Computed values

| crystal | space group | system | theory | remark | surface energy per unit area [J m⁻²] |
|---|---|---|---|---|---|
| Y₃Ni₂AuIn₃ | No. 189 | (10-10) face, 13.0 Å slab | hybrid DFT (HSE06) | doubtful: it includes the strain energy of another functional's geometry | 1.4 |
| LaYAuZn | P4mm | (110) surface, 10.2 Å film | DFT (r2SCAN) | - | 1.0 |
| Ti₃ZnAl | No. 63 | (001) face, 7.8 Å slab | vdW-DF-cx | doubtful: it includes the strain energy of another functional's geometry | 2.1 |
| Sc₂CuGe₂ | No. 12 | (010) face, 8.1 Å slab | DFT (PBEsol) | - | 1.8 |
| TaPd2Cu | I4/mmm | (100) surface, 5.8 Å film | DFT (r2SCAN) | - | 2.4 |
| NbRh5 | Cmmm | (100) surface, 7.7 Å film | PET-OMAD-S (machine-learned potential) | - | 2.6 |
| SrYSe₂F | No. 129 | (100) face, 4.1 Å slab | DFT (r2SCAN) | doubtful: it includes the strain energy of another functional's geometry | 0.6 |
| Cd₂Zn₃S₂Se₃ | No. 160 | (11-20) face, 6.0 Å slab | hybrid DFT (HSE06) | - | 0.4 |